{"formula": "an N vacancy with added H near the interface of SiO2 on the polar faces of GaN", "case": "5.9 Å into the GaN from interface 2, the N face, (000-1), of GaN against SiO2", "xc": "HISS", "remark": "one site in one model; the passivant doesn't stay bonded at the defect; not checked against measurements", "passivation energy ΔE_pass w.r.t. molecular H2 at EF − E_VBM = Eg/2 in GaN (< 0 if exothermic) [eV]": 0.07}